Simulation summary

compound	symmetry	functional	result
INTh	#129	r2SCAN+rVV10	magnitude of the N quadrupole coupling constant 0.353 MHz; highest-frequency N NQR line 0.265 MHz; principal EFG component V$_{zz}$ at the I site -4.91 ×10²¹ V/m²; (V$_{xx}$ − V$_{yy}$)/V$_{zz}$ at the I site 0.00; magnitude of the I quadrupole coupling constant 81.6 MHz; highest-frequency I NQR line 24.5 MHz
AsPd$_{6}$Sr$_{2}$	#12	r²SCAN	magnitude of the As quadrupole coupling constant 39.4 MHz; highest-frequency As NQR line 21.1 MHz
InScY$_{2}$	#11	r²SCAN	magnitude of the In quadrupole coupling constant 32.4 MHz; highest-frequency In NQR line 5.38 MHz
Al$_{3}$Ba$_{2}$Ca$_{3}$Ge$_{4}$	#189	r²SCAN	magnitude of the Ca quadrupole coupling constant 0.650 MHz; highest-frequency Ca NQR line 0.139 MHz; principal EFG component V$_{zz}$ at the Al site -0.88 ×10²¹ V/m²; (V$_{xx}$ − V$_{yy}$)/V$_{zz}$ at the Al site 0.89; magnitude of the Al quadrupole coupling constant 3.11 MHz; highest-frequency Al NQR line 0.838 MHz
MgNi$_{2}$O$_{6}$Sb	#146	r2SCAN+U	magnitude of the Sb quadrupole coupling constant 27.7 MHz; highest-frequency Sb NQR line 8.30 MHz
FK$_{3}$O$_{4}$Ru	#140	r²SCAN	magnitude of the O quadrupole coupling constant 5.69 MHz; highest-frequency O NQR line 1.70 MHz; principal EFG component V$_{zz}$ at the F site 0.91 ×10²¹ V/m²; (V$_{xx}$ − V$_{yy}$)/V$_{zz}$ at the F site 0.00
Co$_{6}$NbTa$_{6}$	#166	r²SCAN	magnitude of the Co quadrupole coupling constant 18.3 MHz; highest-frequency Co NQR line 3.84 MHz
K2NiF4-type F$_{4}$Rb$_{2}$Zn	#139	r²SCAN	magnitude of the Zn quadrupole coupling constant 9.19 MHz; highest-frequency Zn NQR line 2.76 MHz